* layered α-AlLiO₂, gap: G0W0, wavelength: 150, thickness: 500: r2SCAN with independent particles and G0W0's gap, where absorption reaches 1 per μm (remark: by direct transitions alone, 0.11 eV above the indirect gap) photon energy at which absorption reaches 1 per μm 10.21 eV
* CoBaO₂ (space group #152), gap: HSE06, wavelength: 589, thickness: 500: r2SCAN+U with independent particles and HSE06's gap, where absorption reaches 1 per μm (remark: 0.73 eV above the gap) photon energy at which absorption reaches 1 per μm 3.49 eV